Calculated properties

Q: What does r2SCAN+rVV10 give for the band of the O-H stretch of hydrogen-bonded OH bonded to two Hf (one mode per cell) at the reacting site after the step O-H* + HfCl4 → O-HfCl3* + HCl on hydroxylated (-111) surface of monoclinic HfO2 with 2.3 terminal OH/nm² and 2.3 bridging OH/nm² (slab model with a cell area of 1.3 nm²) (remark: the product may have lower forms)?
A: The mean length of the stretching bonds is 1.001 Å, the Cartesian force constant between the bond's two atoms (along the bond) is 32.8 eV/Å² and the hydrogen-bond length from H to O is 1.72 Å.

Task: estimate the rev-vdW-DF2 result for the band of the Si-H stretch of SiH3 bonded to Si (the lower in wavenumber of 2 such; one mode per cell) at the reacting site after the step SiH4(g) → SiH3* + H* (at an atom of a step's edge and the lower terrace's nearest (bare Si and bare C); with very narrow terraces) on otherwise H-covered 4H-SiC(000-1) with bilayer steps (slab model with a cell area of 2.6 nm²) (remark: the product may have lower forms).
Answer: mean length of the stretching bonds 1.506 Å

Task: estimate the r2SCAN+rVV10 result for the band of the symmetric C-H stretch of CH2 bonded to C and N (the higher in wavenumber of 2 such; one mode per cell) at the reacting site after the step Hf(NEtMe)4 → Hf(NEtMe)3* + NEtMe* on clean silicon (100) surface with p(2×2) dimer buckling (slab model with a cell area of 1.2 nm²) (remark: the product may have lower forms).
Answer: mean length of the stretching bonds 1.098 Å and Cartesian force constant between the bond's two atoms (along the bond) 28.4 eV/Å²

Q: What does r2SCAN+rVV10 give for the band of the N-C stretch of CH2 bonded to C and N (mixed with the N-C stretch of CH3 bonded to N; skeletal bend at Hf bonded to five N; one mode per cell) at the reacting site after the step N-H* + Hf(NEtMe)4 → N-Hf(NEtMe)3* + HNEtMe on AlN(10-10) with 1 ML NH2 atop surface Al and 1 ML H atop surface N (one per site) (slab model with a cell area of 0.9 nm²) (remark: the product may have lower forms)?
A: The mean length of the stretching bonds is 1.451 Å.

Q: What does GGA-PBEsol give for the band of the Si-H stretch of SiH bonded to two Ge and Si (one mode per cell) at the reacting site after the step SiH4(g) → SiH3* + H* (at the two atoms of one dimer (bare Si and bare Si)) on clean Si0.5Ge0.5(001)-2×1 (2.5 nm² cell) (remark: the product may have lower forms)?
A: The mean length of the stretching bonds is 1.508 Å.

Q: What does GGA-PBEsol give for the band of the O-H stretch of weakly hydrogen-bonded OH bonded to Si (2 modes per cell) at the reacting site before the step O-H* + SiMe2(NMe2)2 → O-SiMe(NMe2)2* + CH4 on α-cristobalite SiO2(101) with a single-silanol density of 4.9 nm⁻² (slab model with a cell area of 1.6 nm²)?
A: The mean length of the stretching bonds is 0.985 Å.

Task: estimate the r2SCAN+rVV10 result for the band of the antisymmetric C-H stretch of CH3 bonded to N (2 modes per cell) at the reacting site before the step NMe2* + H* → HNMe2 (earlier: HNMe2 dissociates at a bond to H) on bare Ru(0001) (1.0 nm² cell).
Answer: mean length of the stretching bonds 1.098 Å and Cartesian force constant between the bond's two atoms (along the bond) 28.5 eV/Å²

Task: estimate the GGA-PBEsol result for the band of the symmetric O-H stretch of hydrogen-bonded OH2 bonded to Zn (4 modes per cell) on hydroxylated wurtzite ZnO(10-10), with 3.0 terminal OH, 3.0 bridging OH and 3.0 H2O per nm² (1.3 nm² cell).
Answer: mean length of the stretching bonds 1.025 Å

Q: What does r2SCAN+rVV10 give for the band of the N-N stretch of NH2 bonded to N (mixed with the skeletal bend at Mo bonded to four F and two N; one mode per cell) at the reacting site after the step N-MoF5* + N2H4 → N-MoF4(NHNH2)* + HF (earlier: MoF6 binds at N-H and loses F as HF; one surface proton had also moved) on β-Si3N4(0001) surface terminated with 6.0 NH2 and 6.0 NH per nm² (slab model with a cell area of 1.5 nm²) (remark: the product may have lower forms)?
A: The mean length of the stretching bonds is 1.379 Å, the Cartesian force constant between the bond's two atoms (along the bond) is 26.5 eV/Å² and the share of the named motion in the band is 51 %.

Task: estimate the r2SCAN+rVV10 result for the band of the Ge-H stretch of GeH3 bonded to Si (one mode per cell) at the reacting site after the step GeH4(g) → GeH3* + H* (at the two atoms of one dimer (bare Si and bare Si)) on clean Si0.25Ge0.75(001)-2×1 (slab model with a cell area of 2.5 nm²) (remark: the product may have lower forms).
Answer: mean length of the stretching bonds 1.530 Å and Cartesian force constant between the bond's two atoms (along the bond) 15.6 eV/Å²

Task: estimate the GGA-PBEsol result for the band of the antisymmetric Mo-O stretch of O bonded to Mo (one mode per cell) at the reacting site after the step C-H* + MoO2Cl2 → C-MoO2Cl* + HCl on diamond(111), with one H on each top C atom (0.9 nm² cell) (remark: the product may have lower forms).
Answer: mean length of the stretching bonds 1.687 Å

Task: estimate the GGA-PBEsol result for the band of the O-H stretch of hydrogen-bonded OH bonded to two Al (the 2nd highest in wavenumber of 4 such; 3 modes per cell) at the reacting site before the step O-H* + O-MoF5* → (O)2MoF4* + HF (earlier: MoF6 binds at O-H and loses F as HF) on hydroxylated α-Al2O3(0001) surface with 15.3 bridging OH groups per nm² (slab model with a cell area of 1.4 nm²).
Answer: mean length of the stretching bonds 0.975 Å

Task: estimate the rev-vdW-DF2 result for the band of the Ge-H stretch of GeH bonded to three Ge (one mode per cell) at the reacting site before the step GeH3(g) + H* → GeH4(g) (at a surface Ge atom) on H/Ge(111) (slab model with a cell area of 1.2 nm²).
Answer: mean length of the stretching bonds 1.560 Å